Calculated properties

- gaseous ZrCl3(NHMe), name: trichloro(methylamido)zirconium: binary-encounter-Bethe (BEB) theory on Hartree-Fock orbitals with an ωB97M-V threshold (remark: not checked against measurements; Hartree-Fock's electronic state may differ from DFT's) total electron-impact ionization cross section at 70 eV 17.5 Å², total electron-impact ionization cross section at 100 eV 17.0 Å², total electron-impact ionization cross section at 200 eV 13.5 Å², total electron-impact ionization cross section at 500 eV 7.86 Å², total electron-impact ionization cross section at 1000 eV 4.75 Å²